Calculated properties

In3Te2 in R-3m, (01-18) surface / r2SCAN+rVV10 / work function 4.35 eV